Simulation summary

unsaturated bond on a Ga atom bonded to three N atoms, close to the interface of SiO2 on the polar faces of GaN, 0.7 Å into the GaN from interface 1, the Ga face, (0001), of GaN against SiO2, total charge 0, reaction: Ga• + H2O → Ga-OH + H
functional: LC-ωPBE
remark: one path at one site in one model; the dangling bond's spin starts on another atom; the released atom ends up bonded, not free; more than one step, with one saddle converged; not checked against measurements
energy of the transition state relative to the neutral dangling bond alone and H2O in the gas: 0.53 eV

Si dangling bond backed by two C and one N near the nitrided SiO₂/4H-SiC(112̄0) interface, 0.6 Å into the 4H-SiC from interface 1, total charge 0, reaction: Si• + H2O → Si-OH + H
functional: HISS
remark: one path at one site in one model; an end point may not be fully relaxed; more than one step, with one saddle converged; not checked against measurements
energy of the transition state relative to the neutral dangling bond alone and H2O in the gas: 1.23 eV

Si dangling bond (backed by two Si and one O) near the interface of SiO2 on Si(001) (model 3), 0.7 Å into the Si from interface 2, total charge 0, reaction: Si• + H2O → Si-OH + H
functional: LC-ωPBE
remark: one path at one site in one model; the released atom ends up bonded, not free; an end point may not be fully relaxed; more than one step, with one saddle converged; not checked against measurements
energy of the transition state relative to the neutral dangling bond alone and H2O in the gas: 1.16 eV

Si dangling-bond centre with three Si neighbours near the interface of SiO2 and Si0.75Ge0.25(001) strained to Si, 0.8 Å into the Si0.75Ge0.25 from interface 2, total charge 0, reaction: Si• + H2O → Si-OH + H
functional: r²SCAN+rVV10
remark: one path at one site in one model; the bonds that change differ from those named; the released atom ends up bonded, not free; not checked against measurements
energy of the transition state relative to the neutral dangling bond alone and H2O in the gas: 0.58 eV
energy of the final state relative to the neutral dangling bond alone and H2O in the gas: -0.35 eV